First-principles data

formula, theory, work of interfacial separation [J/m^2], shortest nearest-neighbor distance across the interface [Å], interfacial dipole energy [eV]
LaSb5O12(10-14) (R-3m) grown on InP(110) (F-43m), r2SCAN+rVV10, 0.98, 1.63, -0.22